Computed values

Formula	System	Functional	Remark	κ_Eckart (highest TS, 100 °C)	κ_Eckart (highest TS, 200 °C)	κ_Eckart (highest TS, 300 °C)	κ_Eckart (highest TS, 400 °C)
PtCl(CO)2 + SiH3Cl abstraction channel of the gas-phase PtCl2(CO)2 + SiH3 reaction	-	ωB97M-V//ωB97X-D3(BJ)	-	1	1	1	1
protolytic ligand substitution of TaCl5(g) with (CH3)2NNH2(g) that produces Ta(CH3N(CH3)NH)Cl4(g) and releases HCl(g)	-	ωB97M-V//ωB97X-D3(BJ)	-	1	1	1	1
gas-phase reaction Al(CH3)3 + HOSiH2OSiH2OH → Al(OSiH2OSiH2OH)(CH3)2 + CH4	path: proton relay through the neighboring OH; second reactant: a molecular model of a pair of neighbouring silanols; surface modeled: silica	ωB97M-V//ωB97X-D3(BJ)	-	1	1	1	1
oxidative addition reaction Ni(CO)3 + H2 → NiH2(CO)3 in the gas phase	-	ωB97M-V//ωB97X-D3(BJ)	-	1.3	1.2	1.1	1.1
gas-phase ligand-exchange reaction SiHCl3 + Al(CH3)3 → SiHCl2CH3 + Al(CH3)2Cl	-	ωB97M-V//ωB97X-D3(BJ)	-	1	1	1	1
gas-phase reaction HfI4 + SiH(OSiH3)3 → HfHI3 + SiI(OSiH3)3	second reactant: a molecular model of a hydride; surface modeled: silica	ωB97M-V//ωB97X-D3(BJ)	another of the model's groups binds in the highest saddle, which may lie too low	1	1	1	1
gas-phase ligand-exchange reaction IrCl3 + Zn(C2H5)2 → Ir(C2H5)Cl2 + Zn(C2H5)Cl	-	ωB97M-V//ωB97X-D3(BJ)	-	1	1	1	1
the gas-phase reaction Si(CH3)2(N(CH3)2)2 + Si(CH3)(OSiH3)3 → Si(CH3)3(N(CH3)2) + Si(OSiH3)3(N(CH3)2)	second reactant: a molecular model of a methyl; surface modeled: a low-k organosilicate	ωB97M-V//ωB97X-D3(BJ)	-	1	1	1	1